Relaxed structures from a DFT study of these cases:
- C on O's site with added H near the interface of amorphous HfO2 on amorphous InGaZn4O7
- C on O's site near the interface of amorphous HfO2 on amorphous InGaZn4O7

They can include metastable forms and reference structures, such as a clean host or a free molecule. Learned potentials proposed many of the starting structures, and made any amorphous part.

A periodic cell (CGa11Hf40In11O156Zn44, charge +5, net moment 1 μB), relaxed in HSE06:
263
Lattice="11 0 0 0 11 0 0 0 26.5684" pbc="T T T"
O 4.473 8.575 0.059
O 0.022 7.092 0.5
O 3.022 6.459 0.575
In 1.564 2.47 0.81
O 6.888 8.956 0.829
O 9.806 9.486 0.788
Zn 7.405 7.078 1.04
Zn 0.266 10.762 1
Zn 2.895 8.373 1.245
O 6.245 5.518 1.254
Zn 5.974 1.759 1.356
O 1.4 4.443 1.389
O 5.206 10.958 1.446
In 8.09 10.518 1.469
O 1.908 9.921 1.573
Zn 4.49 6.004 1.855
O 10.951 1.55 1.975
Zn 10.262 7.95 2.107
Zn 3.39 0.025 2.167
O 7.902 1.424 2.208
Zn 5.67 9.214 2.389
O 2.688 1.826 2.457
O 5.448 3.185 2.541
O 8.97 4.102 2.583
Zn 6.986 4.303 2.596
Ga 9.389 2.346 2.692
O 8.529 7.251 2.724
O 4.385 7.862 2.705
Zn 1.603 5.229 3.076
O 7.132 9.983 3.532
O 3.53 5.52 3.601
Zn 1.05 1.82 3.693
In 3.797 3.195 3.683
O 0.224 6.493 3.664
O 10.329 9.19 3.884
In 9.115 5.672 3.989
O 4.058 10.566 4.026
O 1.793 3.55 4.309
Ga 3.791 7.255 4.316
Zn 8.292 8.648 4.291
Zn 5.85 0.229 4.392
O 10.03 1.907 4.463
O 7.15 4.876 4.499
Ga 0.484 7.982 4.721
O 2.294 8.352 4.674
Zn 10.161 10.966 4.686
O 5.04 2.114 5.076
O 1.322 0.341 5.214
Ga 2.792 10.09 5.202
Zn 6.406 3.408 5.448
Zn 0.954 4.662 5.625
O 8.256 7.235 5.635
O 10.005 4.981 5.781
O 4.93 7.328 5.782
Zn 6.602 6.197 5.853
Zn 9.602 3.072 6.074
O 9.035 10.518 6.182
O 6.104 10.882 6.386
O 0.112 7.973 6.52
Ga 1.199 1.427 6.742
O 7.809 2.477 6.744
Zn 4.678 1.299 6.789
O 2.118 5.736 6.769
Zn 5.408 9.041 6.755
Ga 7.762 0.576 6.942
O 0.508 3.088 6.94
O 5.584 4.711 6.863
O 3.471 9.707 6.891
Zn 4.037 5.856 7.055
In 9.494 6.606 7.22
Zn 10.378 9.672 7.359
O 2.848 1.224 7.556
Zn 1.68 7.473 7.784
O 0.061 0.51 7.894
Zn 1.277 4.486 8.161
O 7.944 5.49 8.243
In 6.682 3.666 8.396
O 6.431 8.332 8.387
O 5.27 2.059 8.511
Ga 2.711 10.478 8.459
O 10.921 5.839 8.622
O 3.536 7.018 8.695
O 9.579 8.513 8.72
O 7.718 0.325 8.777
O 1.417 9.179 8.834
Zn 3.406 2.34 9.3
Zn 4.716 8.413 9.396
O 2.582 4.071 9.473
In 7.855 9.378 9.514
Zn 5.816 0.558 9.612
Ga 0.304 0.988 9.625
O 4.24 10.28 9.59
In 6.967 6.391 9.768
O 2.054 0.752 9.992
O 10.821 2.876 10.033
O 5.546 4.812 9.977
In 3.667 5.635 10.228
Ga 10.382 5.919 10.339
O 7.33 2.975 10.384
In 10.97 9.022 10.424
O 10.119 0.066 10.668
Zn 8.241 1.271 10.655
C 0.201 3.752 10.83
O 5.674 7.534 10.85
O 8.694 5.73 11.074
O 0.456 7.127 11.111
O 4.116 1.96 11.157
O 8.803 8.471 11.234
O 6.974 10.849 11.183
Zn 5.576 3.301 11.364
In 3.321 10.775 11.505
O 0.929 3.89 11.769
Zn 8.407 3.905 11.762
O 1.602 9.618 11.993
O 3.486 6.464 12.135
Zn 1.914 7.674 12.292
O 8.936 2.098 12.433
Zn 2.681 2.304 12.416
O 4.694 9.609 12.519
Zn 8.365 9.805 12.452
Zn 10.312 0.8 12.569
Zn 8.408 7.033 12.627
Ga 5.01 7.761 12.593
Zn 6.045 0.114 12.989
O 1.032 1.448 13.047
O 5.072 4.099 13.102
O 6.577 7.094 13.457
O 3.922 0.818 13.596
O 8.102 4.365 13.664
Zn 3.467 5.118 13.663
O 10.053 10.109 13.663
O 6.503 1.868 13.887
Zn 1.229 10.562 13.851
O 7.295 9.909 13.981
O 2.704 3.249 14.107
Zn 6.328 5.173 14.093
O 1.422 7.384 14.073
Ga 8.21 2.527 14.221
O 9.453 6.885 14.238
O 4.324 7.864 14.395
Zn 10.781 8.27 14.572
Zn 4.108 10.145 14.631
Hf 4.719 2.445 14.665
Hf 0.812 2.547 14.906
O 10.717 4.313 14.89
Zn 0.9 5.745 15.032
O 9.624 1.791 15.212
O 2.278 9.646 15.219
Hf 9.021 5.342 15.446
O 2.838 5.631 15.438
Hf 8.717 10.225 15.401
Hf 6.215 7.963 15.488
O 0.998 0.76 15.608
O 7.02 5.985 15.847
Hf 2.773 7.709 15.798
O 4.975 4.147 15.879
O 5.411 9.812 16.028
O 7.97 3.592 16.141
O 7.937 8.632 16.193
O 7.605 0.608 16.3
O 10.47 9.363 16.251
O 4.815 1.482 16.358
O 0.841 7.138 16.454
O 1.696 3.24 16.642
O 4.796 7.26 16.854
Hf 3.253 4.501 17.126
Hf 1.282 10.409 17.069
Hf 8.812 1.999 17.336
O 9.577 5.925 17.318
Hf 5.876 0.245 17.434
Hf 6.535 4.611 17.404
O 2.623 8.851 17.57
Hf 10.427 7.743 17.734
O 10.399 0.781 17.948
O 2.169 0.796 18.099
O 10.178 3.345 18.193
O 2.888 6.128 18.254
Hf 0.968 2.296 18.445
O 4.846 4.181 18.396
O 7.592 3.216 18.554
Hf 4.092 7.913 18.594
O 7.763 0.591 18.722
O 0.246 9.481 18.719
O 4.989 9.849 18.731
O 7.408 5.843 18.767
O 8.79 8.647 18.771
O 2.353 3.754 19.066
O 5.284 1.508 19.178
Hf 9.104 4.794 19.274
O 0.515 7.053 19.369
Hf 9.463 10.531 19.532
O 5.641 7.443 19.828
Hf 4.231 3.162 20.067
Hf 1.838 5.587 20.066
Hf 7.684 7.707 20.175
O 0.822 1.949 20.432
Hf 7.275 1.968 20.435
O 2.95 7.541 20.438
Hf 1.164 8.776 20.418
O 2.538 10.261 20.409
Hf 4.5 10.919 20.383
O 10.938 4.649 20.557
O 9.169 1.214 20.681
O 9.035 6.392 20.728
O 8.587 3.684 20.85
O 5.919 3.445 21.03
O 10.978 10.356 21.042
O 3.483 1.568 21.12
O 3.541 4.884 21.098
O 8.487 9.509 21.134
O 6.308 0.366 21.258
Hf 10.283 2.701 21.523
Hf 4.801 7.415 21.707
Hf 1.729 0.627 21.78
O 4.759 9.466 21.825
O 10.973 7.962 22.036
O 6.809 8.004 22.095
O 1.429 5.943 22.194
Hf 10.212 5.86 22.348
O 5.774 5.884 22.612
O 7.566 2.278 22.656
Hf 6.599 10.034 22.74
Hf 9.919 9.814 22.795
O 10.972 1.173 22.851
O 1.786 3.257 22.906
Hf 6.637 4.062 22.896
O 1.776 9.645 22.86
O 10.354 3.939 23.132
Hf 3.027 4.672 23.084
O 8.32 5.503 23.279
O 3.553 7.226 23.275
Hf 1.524 7.657 23.467
O 8.34 10.841 23.499
O 4.685 3.482 23.572
O 2.463 0.961 23.692
O 8.865 8.268 23.755
Hf 7.177 7.047 24.054
O 5.768 0.477 24.154
O 10.967 6.657 24.433
O 6.024 8.797 24.432
Hf 0.626 2.434 24.452
Hf 7.796 1.489 24.596
O 10.918 9.564 24.607
Hf 4.139 1.869 24.791
O 2.481 5.677 24.784
O 7.324 3.608 24.88
Zn 9.247 4.104 24.869
Hf 1.939 10.408 24.895
O 9.616 2.045 24.972
O 5.658 6.078 25.198
O 2.232 8.402 25.235
Hf 3.987 7.139 25.379
O 2.489 2.855 25.55
Hf 9.902 8.064 25.597
O 3.72 0.008 25.705
O 0.066 4.045 25.696
O 8.263 6.935 25.846
O 0.905 0.824 25.969
Hf 5.607 10.149 26.006
O 7.324 0.351 26.239
Zn 6.016 4.381 26.182
O 5.275 2.554 26.259
Hf 1.147 5.609 26.341

A periodic cell (CGa11Hf40In11O156Zn44, charge +4), relaxed in HSE06:
263
Lattice="11 0 0 0 11 0 0 0 26.5684" pbc="T T T"
O 4.464 8.582 0.044
O 0.006 7.101 0.499
O 3.009 6.471 0.572
In 1.542 2.496 0.81
O 6.871 8.971 0.841
O 9.797 9.494 0.8
Zn 0.246 10.783 1.006
Zn 7.401 7.1 1.056
Zn 2.898 8.391 1.249
O 6.239 5.541 1.255
Zn 5.971 1.782 1.351
O 1.373 4.47 1.39
O 5.205 10.98 1.427
O 1.911 9.95 1.529
In 8.082 10.531 1.48
Zn 4.487 6.035 1.86
O 10.936 1.574 1.978
Zn 3.384 0.062 2.138
Zn 10.273 7.958 2.126
O 7.896 1.448 2.207
O 2.679 1.857 2.45
Zn 5.657 9.251 2.411
O 5.429 3.221 2.508
O 8.953 4.133 2.614
Zn 6.966 4.338 2.626
Ga 9.377 2.376 2.707
O 8.526 7.283 2.738
O 4.364 7.898 2.705
Zn 1.593 5.273 3.073
O 7.137 10.01 3.534
O 3.524 5.559 3.595
Zn 1.047 1.859 3.7
In 3.796 3.233 3.68
O 0.224 6.56 3.655
O 10.337 9.238 3.891
In 9.101 5.714 4.02
O 4.075 10.627 3.989
O 1.787 3.59 4.286
Ga 3.787 7.291 4.332
Zn 8.31 8.686 4.308
Zn 5.866 0.298 4.381
O 10.037 1.95 4.468
O 7.128 4.947 4.512
Zn 10.195 0.009 4.702
Ga 0.491 8.033 4.746
O 2.302 8.419 4.686
O 5.054 2.195 5.075
O 1.34 0.406 5.241
Ga 2.82 10.162 5.188
Zn 6.414 3.488 5.515
Zn 0.969 4.692 5.625
O 8.291 7.282 5.669
O 10.018 5.032 5.795
O 4.95 7.391 5.767
Zn 6.622 6.274 5.906
Zn 9.638 3.12 6.095
O 9.093 10.595 6.216
O 6.167 10.978 6.348
O 0.101 8.04 6.537
O 2.149 5.784 6.687
Zn 5.455 9.123 6.723
Zn 4.719 1.364 6.793
Ga 1.224 1.495 6.785
O 7.849 2.562 6.761
O 3.572 9.868 6.849
Ga 7.807 0.664 6.94
O 5.642 4.784 6.917
O 0.533 3.161 6.954
Zn 4.053 5.88 7.079
In 9.538 6.633 7.272
Zn 10.446 9.775 7.398
O 2.891 1.33 7.562
Zn 1.657 7.446 7.805
O 0.12 0.604 7.975
Zn 1.351 4.572 8.175
O 7.987 5.611 8.34
O 6.427 8.435 8.333
Ga 2.791 10.582 8.44
O 5.332 2.127 8.51
In 6.752 3.759 8.475
O 0.061 6.016 8.644
O 3.522 7.048 8.647
O 7.757 0.382 8.767
O 9.703 8.688 8.835
O 1.552 9.231 8.756
Zn 3.491 2.409 9.315
O 2.812 4.191 9.322
Zn 4.715 8.455 9.301
In 7.881 9.415 9.433
Zn 5.907 0.614 9.578
O 4.332 10.35 9.552
Ga 0.362 1.166 9.712
O 2.115 0.78 9.995
In 7.122 6.466 10.005
O 10.938 2.982 10.114
O 5.717 4.802 10.095
In 3.854 5.728 10.24
O 7.377 2.857 10.411
Ga 10.582 5.811 10.438
In 0.211 9.152 10.353
O 10.216 0.081 10.687
Zn 8.361 1.194 10.689
C 0.39 3.974 10.828
O 5.367 7.364 10.773
O 8.831 5.558 11.136
O 8.146 8.081 11.093
O 4.133 1.945 11.22
O 0.3 7.295 11.231
O 7.098 10.771 11.19
Zn 5.646 3.248 11.403
In 3.436 10.822 11.476
O 1.301 3.888 11.66
Zn 8.537 3.764 11.752
O 1.731 9.65 11.996
O 3.41 6.407 12.196
Zn 2.51 2.422 12.251
Zn 1.898 7.674 12.301
Zn 8.16 9.44 12.406
O 8.958 1.984 12.509
O 4.802 9.609 12.458
Ga 4.957 7.724 12.573
Zn 10.299 0.589 12.665
Zn 8.388 6.74 12.674
Zn 6.154 0.008 12.972
O 0.952 1.45 13.052
O 5.022 3.985 13.123
O 6.483 6.937 13.422
O 9.753 9.913 13.541
Zn 3.389 5.026 13.627
O 3.711 0.672 13.686
O 8.06 4.292 13.668
O 6.446 1.736 13.864
Zn 1.73 10.816 13.869
O 7.136 9.591 14.042
O 2.665 3.168 14.099
Zn 6.257 5.053 14.119
O 1.39 7.423 14.094
Ga 8.168 2.447 14.214
O 9.427 6.855 14.272
O 4.301 7.93 14.382
Zn 10.755 8.351 14.396
Hf 4.621 2.347 14.623
Zn 4.223 10.043 14.668
Hf 0.754 2.538 14.892
O 10.701 4.323 14.863
Zn 0.848 5.782 15.014
O 9.617 1.812 15.243
O 2.311 9.637 15.29
Hf 8.984 5.281 15.443
O 2.806 5.61 15.408
Hf 6.214 7.888 15.446
Hf 8.623 10.05 15.392
O 1.003 0.76 15.614
O 6.974 5.916 15.839
Hf 2.745 7.688 15.812
O 4.922 4.053 15.867
O 7.917 3.534 16.141
O 5.455 9.726 16.113
O 10.44 9.334 16.19
O 7.612 0.518 16.27
O 4.806 1.401 16.329
O 7.941 8.47 16.258
O 0.845 7.105 16.493
O 1.655 3.229 16.641
O 4.747 7.212 16.822
Hf 3.217 4.476 17.094
Hf 1.257 10.383 17.053
Hf 8.798 1.947 17.31
O 9.552 5.879 17.307
Hf 5.87 0.204 17.446
Hf 6.498 4.551 17.399
O 2.593 8.818 17.612
Hf 10.381 7.716 17.68
O 10.384 0.749 17.951
O 2.143 0.762 18.104
O 10.146 3.306 18.185
O 2.872 6.096 18.252
Hf 0.947 2.268 18.434
O 4.806 4.148 18.385
O 7.567 3.169 18.547
Hf 4.082 7.878 18.576
O 7.737 0.557 18.705
O 0.203 9.447 18.687
O 7.377 5.794 18.751
O 8.763 8.633 18.784
O 4.97 9.822 18.753
O 2.322 3.729 19.064
O 5.26 1.486 19.181
Hf 9.078 4.765 19.253
O 0.479 7.024 19.348
Hf 9.44 10.508 19.524
O 5.629 7.414 19.826
Hf 1.815 5.569 20.046
Hf 4.199 3.142 20.06
Hf 7.665 7.688 20.177
O 0.796 1.929 20.43
Hf 7.249 1.954 20.422
O 2.93 7.521 20.427
Hf 1.138 8.749 20.373
O 2.514 10.235 20.419
Hf 4.477 10.898 20.39
O 10.914 4.627 20.55
O 9.14 1.194 20.671
O 9.012 6.367 20.713
O 8.559 3.666 20.841
O 5.893 3.429 21.022
O 10.959 10.331 21.022
O 3.455 1.548 21.121
O 3.517 4.868 21.088
O 8.457 9.499 21.146
O 6.288 0.352 21.257
Hf 10.255 2.681 21.513
Hf 4.782 7.403 21.699
Hf 1.704 0.605 21.777
O 4.748 9.45 21.832
O 10.96 7.952 22.02
O 6.792 7.982 22.094
O 1.408 5.932 22.188
Hf 10.2 5.844 22.325
O 5.745 5.87 22.609
O 7.55 2.27 22.65
Hf 6.606 10.017 22.729
O 10.948 1.158 22.844
Hf 9.914 9.809 22.793
O 1.773 3.254 22.909
Hf 6.621 4.053 22.884
O 1.739 9.65 22.88
O 10.337 3.928 23.119
Hf 3.015 4.668 23.077
O 8.306 5.502 23.268
O 3.533 7.226 23.269
Hf 1.506 7.653 23.456
O 8.335 10.841 23.494
O 4.671 3.472 23.562
O 2.433 0.959 23.696
O 8.853 8.267 23.752
Hf 7.167 7.041 24.057
O 5.764 0.473 24.153
Hf 0.616 2.425 24.446
O 10.955 6.661 24.436
O 6.03 8.798 24.429
Hf 7.781 1.486 24.59
O 10.889 9.576 24.619
Hf 4.124 1.867 24.788
O 2.472 5.671 24.78
O 7.312 3.613 24.872
Zn 9.239 4.099 24.858
Hf 1.92 10.406 24.91
O 9.602 2.047 24.965
O 5.642 6.079 25.195
O 2.208 8.395 25.23
Hf 3.97 7.14 25.375
O 2.481 2.853 25.551
Hf 9.888 8.071 25.602
O 3.711 0.006 25.697
O 0.061 4.046 25.688
O 8.246 6.944 25.85
O 0.886 0.835 25.969
Hf 5.606 10.153 26.001
O 7.328 0.351 26.236
O 5.27 2.559 26.245
Zn 6.01 4.389 26.187
Hf 1.132 5.622 26.333

A periodic cell (CGa11HHf40In11O156Zn44, charge +1), relaxed in r2SCAN:
264
Lattice="11 0 0 0 11 0 0 0 26.5684" pbc="T T T"
O 4.421 8.612 0.034
O 2.969 6.462 0.594
O 10.959 7.13 0.579
In 1.487 2.555 0.825
O 6.783 8.979 0.888
O 9.704 9.506 0.91
Zn 0.1 10.838 1.017
Zn 7.329 7.116 1.112
O 1.873 10.014 1.22
O 6.165 5.554 1.313
Zn 2.844 8.392 1.275
Zn 5.868 1.81 1.436
O 1.312 4.516 1.425
O 5.173 10.984 1.502
In 7.973 10.534 1.588
Zn 4.393 5.989 1.915
O 10.829 1.607 1.995
Zn 3.307 0.059 2.081
Zn 10.136 7.936 2.202
O 7.756 1.471 2.293
O 2.596 1.844 2.455
Zn 5.546 9.182 2.458
O 5.329 3.261 2.577
O 8.856 4.14 2.676
Zn 6.88 4.348 2.693
O 4.215 7.856 2.726
Ga 9.265 2.377 2.757
O 8.387 7.274 2.801
Zn 1.443 5.235 3.157
O 3.41 5.495 3.606
O 7.022 9.978 3.578
Zn 0.939 1.835 3.69
In 3.675 3.229 3.733
O 0.073 6.502 3.691
O 10.239 9.171 3.92
O 3.927 10.572 3.959
In 8.966 5.72 4.123
O 1.655 3.556 4.34
Zn 5.718 0.24 4.368
Ga 3.66 7.196 4.408
O 9.907 1.869 4.493
Zn 8.174 8.722 4.498
O 7.007 4.866 4.612
O 2.166 8.357 4.585
Zn 10.091 10.938 4.719
Ga 0.379 7.955 4.799
O 1.225 0.302 5.094
O 4.936 2.085 5.064
Ga 2.704 10.053 5.175
Zn 6.29 3.37 5.521
O 4.961 7.435 5.649
O 8.141 7.196 5.699
Zn 0.91 4.696 5.763
O 9.922 4.958 5.864
Zn 6.411 6.177 6.006
Zn 9.481 3.05 6.09
O 8.863 10.371 6.11
O 5.963 10.842 6.349
O 2.125 5.943 6.542
Ga 1.127 1.351 6.639
O 10.965 7.959 6.573
O 7.708 2.392 6.743
Zn 4.575 1.233 6.77
O 0.404 2.999 6.815
Zn 5.273 8.998 6.763
Ga 7.638 0.47 6.932
O 3.314 9.656 6.883
O 5.399 4.616 6.951
In 9.376 6.6 7.328
Zn 10.178 9.597 7.433
O 2.761 1.175 7.461
Zn 3.691 5.336 7.486
O 10.986 0.394 7.747
Zn 1.55 7.324 7.887
O 7.785 5.389 8.172
O 6.255 8.248 8.312
Zn 0.841 4.149 8.363
O 5.188 1.982 8.489
In 6.591 3.58 8.453
Ga 2.556 10.412 8.485
O 10.937 5.872 8.629
O 7.62 0.179 8.739
O 9.351 8.434 8.793
O 2.685 4.124 8.936
O 1.277 9.078 8.859
O 3.374 6.869 8.955
Zn 3.285 2.307 9.221
Ga 0.172 1.113 9.433
Zn 4.589 8.288 9.443
O 10.708 2.947 9.502
Zn 5.678 0.477 9.572
O 4.092 10.196 9.611
In 6.806 6.334 9.718
In 7.595 9.259 9.743
O 1.942 0.781 9.862
O 5.39 4.808 10.102
O 7.331 2.922 10.437
Ga 10.371 5.702 10.398
Zn 8.187 1.145 10.549
In 3.356 5.433 10.511
In 10.872 9.008 10.479
O 10.08 0.252 10.597
C 10.586 3.627 10.809
O 6.064 7.92 10.84
O 8.54 5.931 10.962
O 3.992 2.088 11.081
O 6.753 10.869 11.088
H 0.591 3.73 11.235
O 0.409 6.994 11.24
Zn 5.583 3.244 11.425
O 8.929 8.819 11.439
Zn 8.65 3.941 11.537
In 3.27 10.957 11.539
O 1.542 9.695 11.883
Zn 10.431 1.944 12.079
O 2.197 4.616 12.133
O 3.765 6.822 12.142
Zn 2.107 7.876 12.127
Zn 2.647 2.646 12.413
Zn 8.42 7.24 12.497
O 8.741 1.266 12.637
Ga 5.211 7.928 12.582
O 4.657 9.681 12.577
Zn 8.829 10.308 12.61
O 1.022 1.622 13.04
Zn 6.193 10.921 12.978
O 5.102 4.007 13.191
Zn 0.638 5.558 13.151
O 6.639 7.049 13.413
O 3.747 0.875 13.471
O 8.222 4.027 13.454
Zn 3.474 5.086 13.654
Zn 1.032 10.717 13.724
Zn 6.54 5.067 13.824
O 9.683 6.551 13.825
O 1.485 7.186 13.816
O 6.434 1.68 13.916
O 10.248 9.863 13.937
O 7.381 9.744 14.063
Ga 8.173 2.267 14.166
O 2.85 3.148 14.369
Zn 10.784 8.055 14.428
O 10.925 4.204 14.452
Zn 4.064 10.233 14.627
O 4.592 8.192 14.735
Hf 4.699 2.237 14.754
O 2.198 9.678 14.923
Hf 1.042 2.59 15.009
O 9.479 1.534 15.309
Hf 9.259 5.131 15.264
O 3.107 5.717 15.464
O 7.268 5.8 15.546
Hf 2.645 7.688 15.468
Hf 6.537 7.757 15.55
Hf 8.833 10.271 15.455
O 1.03 0.786 15.71
O 4.709 0.667 16.078
O 8.122 3.579 16.091
O 5.024 3.746 16.099
O 8.483 8.296 16.054
O 0.714 7.834 16.221
O 7.53 0.466 16.457
O 10.312 9.88 16.724
O 1.789 3.283 16.785
O 9.773 5.92 17
O 5.456 6.603 16.991
O 5.942 9.115 16.99
Hf 1.369 10.225 16.953
Hf 3.344 4.611 17.167
O 2.983 8.797 17.204
Hf 8.744 1.991 17.325
Hf 6.605 4.69 17.355
Hf 10.181 7.889 17.526
Hf 5.872 0.08 17.64
O 10.225 3.441 18.05
O 2.02 0.648 18.172
Hf 4.544 7.949 18.19
O 10.251 0.951 18.3
O 2.996 6.264 18.314
O 7.302 2.979 18.364
Hf 0.94 2.25 18.497
O 4.91 4.335 18.51
O 7.717 5.844 18.697
O 0.467 9.231 18.724
O 7.621 0.444 18.894
O 8.786 8.666 18.891
O 4.807 9.894 18.986
O 0.163 6.604 19.113
O 5.154 1.519 19.197
O 2.343 3.82 19.152
Hf 9.577 5.066 19.151
Hf 9.392 10.585 19.603
O 5.649 7.401 19.831
Hf 4.225 3.262 20.081
Hf 1.817 5.669 20.057
Hf 7.252 2.043 20.347
Hf 7.692 7.66 20.256
O 8.674 3.658 20.434
O 0.675 2.017 20.506
Hf 1.185 8.901 20.512
Hf 4.433 0.022 20.568
O 2.738 7.55 20.648
O 10.965 4.653 20.742
O 2.475 10.389 20.681
O 9.022 1.149 20.839
O 8.998 6.387 20.919
O 5.919 3.464 21.105
O 10.904 10.405 21.074
O 3.41 1.722 21.204
O 3.522 4.941 21.202
O 8.379 9.525 21.258
O 6.243 0.524 21.405
Hf 10.068 2.754 21.572
Hf 4.721 7.394 21.68
Hf 1.636 0.831 21.907
O 4.789 9.457 21.863
O 10.986 7.959 22.038
O 6.766 7.959 22.134
O 1.402 5.897 22.319
Hf 10.21 5.894 22.463
O 5.728 5.898 22.643
O 7.824 2.536 22.668
Hf 6.691 10.008 22.665
O 1.673 3.1 22.863
Hf 9.982 9.889 22.903
O 10.844 1.151 22.975
Hf 6.53 4.086 22.987
O 1.525 9.703 23.044
Hf 2.875 4.558 23.115
O 10.298 3.95 23.218
O 8.278 5.493 23.434
O 3.6 7.409 23.367
Hf 1.556 7.667 23.474
O 8.335 10.899 23.54
O 4.605 3.477 23.613
O 2.425 0.926 23.822
O 8.889 8.278 23.782
Hf 7.149 7.094 24.098
O 5.741 0.626 24.23
Hf 0.49 2.466 24.522
O 10.962 6.725 24.499
O 6.14 8.922 24.462
Hf 7.754 1.506 24.63
O 2.451 5.695 24.77
O 10.757 9.742 24.837
Hf 4.082 1.876 24.858
Zn 9.122 4.162 24.911
O 7.177 3.581 24.975
O 9.53 2.112 25.136
Hf 1.854 10.412 25.093
O 5.64 6.111 25.239
O 2.11 8.373 25.313
Hf 3.944 7.133 25.418
O 2.385 2.964 25.513
O 10.97 4.134 25.739
Hf 9.859 8.118 25.675
O 3.696 0.044 25.797
O 8.2 7.016 25.921
O 0.822 0.937 26.049
Hf 5.594 10.193 26.022
O 7.309 0.386 26.298
Zn 5.92 4.402 26.272
O 5.088 2.628 26.394
Hf 1.09 5.683 26.352
